Calculated properties

compound; space group; method; net magnetization [Bohr magnetons per atom]
Yb₅Rh₄Ge₁₀; P4/mbm; r2SCAN; 0.00
AgNb₂O₆; P2₁/c; r2SCAN; 0.00
K₂Li₃IrO₆; C2/m; r2SCAN; 0.00
C₁₀H₁₄MnN₄O₈; P1̄; r²SCAN+rVV10; 0.14
K5Np2F12; P-1; r²SCAN+U; 0.37
MnCoAs₂; P3̄m1; r2SCAN; 1.07
Na₄LiCoF₈; Cmmm; r²SCAN+U; 0.00
CeCu₆O₈I; Fm3̄m; r2SCAN; 0.06
RbK₂MnS₄; I4̄2m; r²SCAN+rVV10; 0.00
Sr₂MnSn₂O₈; C2/m; r²SCAN+U; 0.00
K₆MnTe₄; P6₃mc; r²SCAN+rVV10; 0.00
Ni₁₅CuGe₄; P4/mmm; r2SCAN; 0.17
Co₂PaO₆; P3̄1m; r²SCAN+U; 0.00
Ag₃SeF₈; C222; r2SCAN; 0.00
Y₂AgIn₃; Fmmm; r2SCAN; 0.07
MoFeNi₁₄; P4/mmm; r2SCAN; 0.68
CsMn2SnBr8; P-3; r²SCAN+U+rVV10; 0.75
ZnZr₂F₁₁; C2/c; r2SCAN; 0.07
Sr3Pa2PuAs6; C2/m; r²SCAN+rVV10; 0.50
NaCePuCl₆; P4₂nm; r²SCAN+U; 0.78
MoFe₁₁C₄; P1; r2SCAN; 1.63
Ba₅Sr₂Au₄; C2/m; r2SCAN; 0.03
Gd6PuO12; R-3; r²SCAN+U; 0.00
AgHgNpCl6; P312; r²SCAN+rVV10; 0.44